{"compound": "antipolar orthorhombic Pbca ZrO2 with a cerium cation fraction of 6.25%", "system": "polar-phase (001) in-plane lattice, ε∥ = -3%, this phase in its lowest-energy epitaxial orientation, single quasirandom Zr30Ce2O64 supercell", "method": "HSE06 on r2SCAN+rVV10 geometries", "remark": "not checked against measurements", "calculated bandgap (counting any defect levels) [eV]": 4.22}
{"compound": "the gas-phase dissociative ionization e⁻ + 1,3-C4H6 → CH2CHCCH2⁺ + H + 2 e⁻", "system": "parent molecule: 1,3-butadiene", "method": "r2SCAN-D4//ωB97X-D3(BJ)", "0 K thermochemical threshold energy [eV]": 11.60}
{"compound": "reaction OH* → H* + O* on Co/Si-terminated CoSi(100) precovered with 15.4 Si per nm²", "system": "periodic surface cell of 1.17 square nanometres", "method": "harmonic transition-state theory on optB88-vdW//rev-vdW-DF2", "remark": "the same calculation in rev-vdW-DF2 missed its lab check on clean surfaces' barriers; the surface itself rearranges; the layer rearranges into a higher form than its reference, and a lower one may exist; the barrier may be too high, as the path starts above the reactants' lowest state", "log10(k_rev/s⁻¹) at 300 °C, per site at unit coverages": -2.8}
{"compound": "H2* → 2 H* on N(CH3)2-precovered Mo(110) (2.7 N(CH3)2/nm²)", "system": "periodic surface cell of 1.12 square nanometres", "method": "harmonic transition-state theory on RPBE//rev-vdW-DF2", "log10(k_rev/s⁻¹) at 300 °C, per site at unit coverages": 4.2, "log10 of the reactive sticking coefficient at 300 °C, neglecting site blocking by the layer": -0.3}
{"compound": "an antiparallel bilayer of SnS2 sliding from AbC AcB to AbC BaC stacking", "system": "at -2% biaxial strain, sites lettered from the bottom, anions in capitals", "method": "rev-vdW-DF2", "remark": "not checked against measurements; sensitive to the choice of valence shells", "interlayer binding energy per unit area [meV/Å²]": 17.17, "interlayer slip barrier [meV per unit cell]": 16.68, "interlayer sliding barrier per unit area [meV/Å²]": 1.484, "interlayer shear strength [MPa]": 361}
{"compound": "the gas-phase dissociation Mo(NtBu)Cl → Mo(NtBu) + Cl", "method": "ωB97M-V//ωB97X-D3(BJ)", "remark": "not checked against measurements; a ground state's spin is unsure", "bond dissociation energy at 0 K [eV]": 5.00}
{"compound": "gas-phase reaction IrH(CO)4 → IrH(CO)3 + CO", "method": "PBE0-D3(BJ)", "remark": "not checked against measurements", "ΔH_rxn at 298 K [kJ mol⁻¹]": 120.8, "ΔS at 298 K and 1 bar [J/(mol K)]": 166}
{"compound": "gas-phase transition state leading from PtCl2(CO) and N2H4 to the oxidative-addition product Pt(NH2)2Cl2(CO)", "system": "via the spin-singlet route", "method": "ωB97X-D3(BJ)", "remark": "spin-contaminated", "breaking N–N bond length [angstrom]": 2.13, "N-N Mayer bond order (breaking bond)": 0.52, "Pt-N distance (shorter forming bond) [Å]": 1.96, "Pt-N Mayer bond order (shorter forming bond)": 0.75, "Pt-N distance (longer forming bond) [Å]": 2.19, "Pt-N Mayer bond order (longer forming bond)": 0.52}
{"compound": "NiAl bicrystal (CsCl structure type) with Ni atoms replaced by Al at its Σ9 (221)[1-10] symmetric tilt boundary", "system": "segregant areal density 4.06 nm^-2", "method": "r2SCAN + Landauer transport", "remark": "this method missed its lab check on pure metals' clean boundaries; a lower structure may exist; may not be converged", "ΔRA relative to the clean boundary [fΩ m²]": -0.060, "AR [fΩ m²]": 1.06, "electron reflection coefficient R (mean) [%]": 52.8, "area-normalised Landauer conductance, G/A [×10¹⁵ S/m²]": 0.4999}
{"compound": "amorphous InGaO_x (In/Ga = 1/2)", "system": "In atom (neighbours O at 2.05, 2.13, 2.14, 2.21, 2.34 and 2.41 Å; nearest metal In at 3.09 Å; 5.46 Å from the defect) at an O vacancy (charge +1; the missing O was bonded to 2 In and 1 Ga; nearest metals Ga at 1.9 Å, In at 2.1 Å, In at 2.7 Å, Ga at 3.5 Å and Ga at 3.5 Å)", "method": "LAK on r2SCAN geometries", "remark": "not checked against measurements; a learned potential made the glass; the isotropic part lacks core polarization; this form is never the stable one in HSE06", "a_iso(¹¹⁵In) [MHz]": 23.2, "weakest principal hyperfine coupling to the indium-115 nucleus [MHz]": 21.5, "¹¹⁵In HFCC (intermediate-magnitude principal component) [MHz]": 21.9, "principal hyperfine parameter Aii of ¹¹⁵In (largest in magnitude) [MHz]": 26.1}
{"compound": "t-HfO2 (110) slab in vacuum (P42/nmc, 6 cation layers)", "system": "hkl in the 3.6 × 3.6 × 5.2 Å cell setting, O → 2 F substitution at a coverage of 2 per 26 Å² on each surface", "method": "r2SCAN+rVV10", "remark": "not checked against measurements; it may have no barrier to the lower form; only metastable", "surface formation energy (mean of both faces, relative to the crystal and free HF and H2O at 0 K) [J m-2]": -1.42, "energy measured from bulk monoclinic (P21/c) and reservoirs of free HF and H2O at 0 K [meV per cation]": -255.8, "energy relative to the most stable structure found for this film [meV per cation]": 77, "absolute vacuum-level difference between the two surfaces [eV]": 0.00}
{"compound": "gas-phase ion-pair dissociation e⁻ + SF5Cl → SF4Cl⁺ + F⁻ + e⁻", "method": "B2GP-PLYP-D3(BJ)//ωB97X-D3(BJ)", "remark": "not checked against measurements", "0 K thermochemical threshold energy [eV]": 9.81}
{"compound": "wurtzite ZnO with Li on 8.33% of the cation sites and B on 8.33% of the cation sites", "system": "stress-free, one quasi-random Zn40Li4B4O48 cell", "method": "r2SCAN+rVV10", "volume per cation site [Å^3]": 22.42, "unit-cell c/a ratio": 1.595, "ū (cell-averaged internal parameter)": 0.3757}
{"compound": "S + Rb system (two neutral atoms in free space)", "system": "lowest state found, repulsive part of V(R), classical collision of moving S with stationary Rb, lab-frame projectile energy", "method": "scalar-relativistic r2SCAN", "remark": "not checked against measurements", "nuclear stopping cross-section Sn(E) at E = 138 eV [eV Å²]": 221, "nuclear stopping cross-section Sn(E) at E = 413 eV [eV Å²]": 389, "nuclear stopping cross-section Sn(E) at E = 1375 eV [eV Å²]": 614, "nuclear stopping cross-section Sn(E) at E = 4125 eV [eV Å²]": 873}
{"compound": "uncoated TiN(100) substrate", "system": "ordered monolayer of the alkyne C10H18 (R-C≡CH → RCC* + ½ H2, R = octyl), molecular coverage 3.74 nm⁻², 1 per periodic cell", "method": "BEEF-vdW on rev-vdW-DF2 geometries", "remark": "this kind of calculation missed its lab check; such changes were mostly too negative", "change in work function after coating (Δφ) [eV]": 0.84}
{"compound": "aqueous [MoO(H2O)5]²⁺ ion", "system": "octahedral, S = 0", "method": "ωB97M-V/SMD//B3LYP-D4 with 12 explicit outer waters", "remark": "a structure keeps a stray imaginary mode", "average total charge on the outer waters (IAO analysis) [e]": 0.68}
{"compound": "isolated AlN(11-20) slab of 10 cation planes built from the P6_3mc wurtzite phase", "system": "adsorbate density 1 H2O/27 Å² on each face", "method": "LDA on r2SCAN+rVV10 geometries", "remark": "not checked against measurements", "E − E(bulk P63mc wurtzite + free H2O) at 0 K [meV per cation]": 126.7}
{"compound": "clean Si0.25Ge0.75(001)-2×1", "system": "band of the Si-H stretch of SiH bonded to two Ge and Si (one mode per cell) at the reacting site after the step Si2H6(g) → Si2H5* + H* (at the two atoms of one dimer (bare Si and bare Si)), slab model with a cell area of 2.5 nm²", "method": "GGA-PBEsol", "remark": "not checked against measurements; the product may have lower forms", "absolute IR intensity A per cell (E-field perpendicular to the surface) [km/mol]": 8.8}
{"compound": "the reaction SiBrCl2* → SiBrCl* + Cl* on Si-terminated tetragonal WSi2(112)", "method": "optB88-vdW//rev-vdW-DF2", "remark": "the same calculation in rev-vdW-DF2 missed its lab check", "ETS − EIS, with the adsorbed reactant as initial state [eV]": 0.30}
{"compound": "amorphous In-Ga-Zn oxide (In:Ga:Zn = 1:1:4)", "system": "O atom (bonded to 1 In and 3 Zn at 1.98 to 2.27 Å), defect-free, quenched sample 4", "method": "HSE06 on r2SCAN geometries", "remark": "such values missed their lab check; a learned potential made the glass; the sign means little, as η is near 1", "¹⁷O quadrupolar coupling constant C_Q [MHz]": -2.11}
{"compound": "rutile TiO2", "space_group": "P42/mnm", "system": "vacancy of Ti, charge -3, spin 1/2, about C1 symmetry, nucleus: O with 2 Ti at 1.98 to 1.99 Å, with the most spin", "method": "HSE", "remark": "this charge is never the stable one", "¹⁷O A-tensor eigenvalue of smallest magnitude [MHz]": 81.4, "¹⁷O HFC principal value Aii (second largest in magnitude) [MHz]": 83.3, "principal component of A(¹⁷O) with the largest absolute value [MHz]": -298, "core-polarization contribution to the ¹⁷O isotropic hyperfine coupling constant [MHz]": 110}
{"compound": "gas-phase dissociative ionization e⁻ + W(NtBu) → W + NtBu⁺ (rearranged) + 2 e⁻", "method": "PBE0-D3(BJ)//ωB97X-D3(BJ)", "remark": "not checked against measurements; a ground state's spin is unsure", "0 K thermochemical threshold energy [eV]": 10.89}
{"compound": "amorphous InGaZnO4 of low density (4.75 g/cm³)", "system": "O atom (bonded to 2 In and 1 Zn at 1.93 to 2.06 Å), defect-free, quenched sample 4", "method": "r2SCAN with semicore states", "remark": "such values missed their lab check; a learned potential made the glass", "¹⁷O quadrupolar coupling constant C_Q [MHz]": 5.65}
{"compound": "bare Cu(111)", "system": "reaction HfI4 → HfI4* (between the inhibitors) at a full inhibitor layer of acetylacetone (enol) (bound by Hacac → C5H7O2* + ½ H2; 2.7 per nm²), 1.48 nm² cell, gas at 10 Pa", "method": "transition-state theory on optB88-vdW//r2SCAN+rVV10", "remark": "not checked against measurements; from a constrained structure, not a true saddle; the inhibitors move aside, over an unknown barrier; the top may be a constrained point on the way into the layer; with estimated vibrations", "base-10 logarithm of the unimolecular rate constant from the adsorbed state in s⁻¹ at 250 °C": 8.8}
{"compound": "hydroxylated α-Al2O3(0001), with 5.1 terminal OH and 5.1 bridging OH per nm²", "system": "reaction O-H* + Hf(NEtMe)4 → O-Hf(NEtMe)3* + HNEtMe (first ligand exchange), 1.37 nm² simulation cell", "method": "r2SCAN+rVV10", "remark": "not checked against measurements", "E_ads before reaction (negative = bound) [eV]": -0.97, "ΔE_rxn from the separated reactants to the separated products [eV]": -1.45, "E(separated products, best site found) − E(separated reactants) [eV]": -1.53, "ΔE_rxn from the separated reactants to the adsorbed products, prior to desorption [eV]": -1.96, "product desorption energy [eV]": 0.51}
{"compound": "V_O + H near the interface of a-Al2O3 on a-InGa3Zn2O8", "system": "distance from interface 1 into the amorphous Al2O3: 5.2 Å", "method": "r²SCAN", "remark": "one site in one model; a lower structure may be missing; not checked against measurements", "detachment energy of hydrogen as a free atom when the Fermi level lies at the conduction band edge of amorphous InGa3Zn2O8 [eV]": 2.99}
{"compound": "thermal ALD of Rh on Rh(111) from RhF6, then CH3OH", "system": "doses: 10 Pa for 2 s then 100 Pa for 10 s, with 5 s purges", "method": "a mean-field microkinetic model on r2SCAN+rVV10//rev-vdW-DF2 (worse than guessing on published processes)", "remark": "this model missed its lab check; saturation is unsure, as dense layers rebuild the surface; the slab's lower magnetic state isn't used; self-limited growth; the outcome rests on a by-product's vapour pressure, which is very unsure", "net per-cycle Rh growth at 200 °C [atoms/nm²]": 0.50}
{"compound": "amorphous gallium-zinc oxide with a cation ratio of Ga:Zn = 1:2", "method": "HSE", "remark": "a learned potential made the glass", "Ga contribution to the conduction band minimum [%]": 15, "Zn contribution to the conduction band minimum [%]": 38, "O contribution to the conduction band minimum [%]": 47}
{"compound": "XeF2(ads) on clean W(110)", "system": "coverage 0.88 per nm², reacted: split into Xe (on W) and 2 × F (on W), 2 Xe-F bonds opened", "method": "r2SCAN+rVV10", "net atomic (Bader) charge on the original adsorbate atoms [e]": -1.43, "Φ(with adsorbate) − Φ(without adsorbate) [eV]": -0.29}
{"compound": "β-Ga2O3", "space_group": "C2/m, #12", "system": "V_Ga, charge +2, spin 3/2, on the Ga site with 4 O at a mean 1.84 Å, about C1 symmetry, nucleus: Ga with 6 O at 1.92 to 2.09 Å, 2.0 Å from the atom with the most spin", "method": "r2SCAN on HSE06 geometries", "remark": "a lower, rearranged state exists; the state is in doubt; the ground state is unsure; the isotropic part lacks core polarization; in a test radical the isotropic part was over 25% off the all-electron value", "isotropic hyperfine parameter a(⁶⁹Ga) [MHz]": -27.1, "anisotropic part (A∥ − a_iso)/2 of the ⁶⁹Ga hyperfine interaction [MHz]": -0.36}
{"compound": "wurtzite AlN with Ca on 8.33% of the cation sites and Si on 8.33% of the cation sites", "system": "(0001) film at 0% biaxial strain, one quasi-random Al40Ca4Si4N48 cell, single domain", "method": "LDA", "remark": "not checked against measurements", "33 component of the piezoelectric stress tensor e [C m⁻²]": 1.67, "31 component of the piezoelectric stress tensor e [C m⁻²]": -0.59, "15 component of the piezoelectric stress tensor e [C m⁻²]": -0.42, "e31,f [C m⁻²]": -1.19}
{"compound": "dried amorphous SiO2, with strained, exposed Si and 1.4 free OH per nm²", "system": "surface Si atom (bonded to 3 O, and to Br of the adsorbate; 1.5 Å below the adsorbate-free surface's top heavy atom) beside reacted HfBr4 (split into Br3Hf (on O and Si) and Br (on Si)), coverage 0.69 per nm²", "method": "r2SCAN on r2SCAN+rVV10 geometries", "remark": "one small patch, and a learned potential made the glass; the surface is metastable, as it has a lower form; other products may be lower", "atoms-in-molecules (AIM) charge on Si in the ground state [e]": 3.13, "Si Bader charge (core-hole state, incl. hole charge) [e]": 2.96}